With PBEsol on r2SCAN+rVV10 geometries, we obtain for RP Sr4Hf3O10 ((001) film at +2% biaxial strain, space group P21/c, the ideal Ruddlesden-Popper cell's axes a ≤ b) (remark: this method missed its lab check; the Ruddlesden-Popper cell can't hold tilts that may lower it) an aa component of the electronic dielectric tensor of 4.27, an ion-clamped dielectric constant along b of 4.27 and a c-axis electronic dielectric constant of 4.24.
Calculations on a complex of a Mg dopant on a Si site and a vacancy on the O sublattice in quartz (silica) (P3_221) (net spin 1 μB at charge +1 and 0 μB at charge 0) with DD-r2SCAN yield a configuration coordinate displacement ΔQ for the +1/0 transition of 2.59 amu^½ Å and a maximum displacement of any atom between the q = +1 and q = 0 geometries of 0.24 Å.
Calculations on a surface O atom (bonded to 2 Hf, and to Al of the adsorbate; level with the adsorbate-free surface's top heavy atom) beside intact adsorbed AlMe3 on clean m-HfO2(-111) (coverage 0.76 per nm²) with r2SCAN ΔSCF on r2SCAN+rVV10 geometries (remark: its lab check passed, but had no case like this) yield an O 1s binding energy (referenced to the vacuum level of the adsorbate-free surface, calibrated to one measured line) of 535.12 eV, an O 1s core-level shift with respect to the substrate line of -0.36 eV, an O 1s initial-state shift vs. the substrate line of -0.79 eV and a final-state (screening) contribution to the O 1s binding energy shift from the substrate line of 0.43 eV.
Calculations on the decomposition of SiH2Cl2* to SiH2Cl* + Cl* over silicon-terminated TaSi2(10-12) with preadsorbed fluorine (15.7 atoms/nm²) (1.53 nm² cell) with harmonic transition-state theory on r2SCAN+rVV10//rev-vdW-DF2 (remark: the same calculation in rev-vdW-DF2 missed its lab check on clean surfaces' barriers; the surface itself rearranges; the layer rearranges into a lower form than its reference; it may split as it lands; the layer has a lower arrangement that the search missed; counts from the reactant's rearranged layer; the top may be too high, as its layer is in a higher form than the reactant's; the search may have missed a lower arrangement of the layer; may include a further rebuilding of the surface) yield a log₁₀ of the forward rate constant kf (s⁻¹) at 200 °C of -22.1, a log₁₀ of the forward rate constant kf (s⁻¹) at 300 °C of -16.1 and a log₁₀ of the forward rate constant kf (s⁻¹) at 400 °C of -12.0.
With rev-vdW-DF2 with HSE06 band edges, we obtain for a P dopant on a Bi site in α-bismuth telluride (with the pure elements as reservoirs) (remark: not checked against measurements) an E_form (EF at midgap) of 1.15 eV and an energetically most favorable charge state, Fermi level halfway between VBM and CBM of 0.00 e.
Calculations on the 18 O atoms (those within 4 Å of the defect) at an O vacancy with one H 2.4 Å away (charge -1; as H on metal; the missing O was bonded to 3 Ga; the metals nearest to the vacant site are Ga at 1.5 Å, Ga at 1.7 Å, Ga at 2.1 Å, Ga at 3.1 Å and Zn at 3.4 Å) in amorphous Ga-Zn oxide (Ga:Zn = 5:1) with r2SCAN meta-GGA (remark: not checked against measurements; a learned potential made the glass; metals trap two of the electrons; without the cell's charged background, about 0.2 eV higher per unit of positive charge) yield a mean O 1s binding energy shift in the initial-state approximation, relative to the same atoms without the defect of -0.13 eV.
With r2SCAN+rVV10, we obtain for a surface Ge atom (bonded to 3 Ge, and to C of the adsorbate; level with the adsorbate-free surface's top heavy atom) beside the adsorbed product of the step Ge-H* + AlMe2(OiPr) → Ge-Me* + AlHMe(OiPr) on Ge(100)-(2×1):H with H–Ge–Ge–H dimers (coverage 0.78 per nm²) (remark: the product may have lower forms) a length of the shortest germanium–germanium bond of 2.45 Å, a longest Ge-Ge bond distance of 2.50 Å and a Ge–C bond length to the adsorbate of 1.97 Å.
Calculations on a Ti interstitial defect in Al7BN8 (Cm) (an ordered alloy) with DD-RSH-CAM (remark: a lower state may be missing; the guest may have taken a host atom's site; this method missed its lab check on levels) yield a free-to-bound emission linewidth at room temperature (hole capture in charge state +1) of 0.65 eV.